r2SCAN gives Sc2PtSn2 (C2/m) a mean Bader charge (Sc) of 1.54 e, a mean Bader charge (Pt) of -1.88 e and a mean Bader charge (Sn) of -0.60 e. r2SCAN predicts that SrMnPtO6 (P312) has a mean Bader charge (Sr) of 1.71 e, a mean Bader charge (Mn) of 2.02 e, a mean Bader charge (Pt) of 1.94 e and a mean Bader charge (O) of -0.95 e. r2SCAN gives Au2PtMg3Sc3 (P-62m) a mean Bader charge (Sc) of 1.59 e, a mean Bader charge (Mg) of 1.49 e, a mean Bader charge (Pt) of -3.71 e and a mean Bader charge (Au) of -2.76 e. r²SCAN+rVV10 predicts that NaPbAcCl6 (P42nm) has a mean Bader charge (Na) of 0.89 e, a mean Bader charge (Pb) of 1.36 e, a mean Bader charge (Ac) of 2.28 e and a mean Bader charge (Cl) of -0.75 e. r2SCAN predicts that Sn3AlSr (I4mm) has a mean Bader charge (Sr) of 1.43 e, a mean Bader charge (Al) of 0.89 e and a mean Bader charge (Sn) of -0.78 e. r²SCAN+U gives MoSi2O6 (C2/c) a mean Bader charge (Mo) of 2.45 e, a mean Bader charge (Si) of 3.35 e and a mean Bader charge (O) of -1.52 e. r2SCAN gives U3SrK4O12 (Im-3m) a mean Bader charge (K) of 0.87 e, a mean Bader charge (Sr) of 1.64 e, a mean Bader charge (U) of 2.99 e and a mean Bader charge (O) of -1.17 e. r2SCAN gives Ga2ScLa2 (C2/m) a mean Bader charge (La) of 1.13 e, a mean Bader charge (Sc) of 1.29 e and a mean Bader charge (Ga) of -1.78 e. r²SCAN+rVV10 predicts that Gd6IrCl10 (P-1) has a mean Bader charge (Gd) of 1.75 e, a mean Bader charge (Ir) of -2.77 e and a mean Bader charge (Cl) of -0.78 e. r²SCAN+rVV10 gives GaYTl2I6 (R3) a mean Bader charge (Tl) of 0.63 e, a mean Bader charge (Y) of 1.97 e, a mean Bader charge (Ga) of 0.59 e and a mean Bader charge (I) of -0.64 e. r2SCAN gives In5PdMg6 (Cmmm) a mean Bader charge (Mg) of 1.48 e, a mean Bader charge (Pd) of -1.97 e and a mean Bader charge (In) of -1.38 e. r2SCAN gives Ga2Cu4La3 (C2/m) a mean Bader charge (La) of 1.26 e, a mean Bader charge (Cu) of -0.65 e and a mean Bader charge (Ga) of -0.59 e. r2SCAN gives Hf2Co2Pt2ZnAl (P-4m2) a mean Bader charge (Hf) of 1.71 e, a mean Bader charge (Co) of -0.44 e, a mean Bader charge (Pt) of -2.23 e, a mean Bader charge (Zn) of 0.23 e and a mean Bader charge (Al) of 1.69 e. r2SCAN gives NbCo2Pd (P4/mmm) a mean Bader charge (Nb) of 1.29 e, a mean Bader charge (Co) of -0.24 e and a mean Bader charge (Pd) of -0.80 e. r2SCAN predicts that AuNiFe (Imm2) has a mean Bader charge (Fe) of 0.68 e, a mean Bader charge (Ni) of -0.04 e and a mean Bader charge (Au) of -0.64 e. r2SCAN predicts that Ir2Fe3Y2B4 (Fmmm) has a mean Bader charge (Y) of 1.76 e, a mean Bader charge (Fe) of 0.03 e, a mean Bader charge (Ir) of -0.80 e and a mean Bader charge (B) of -0.50 e.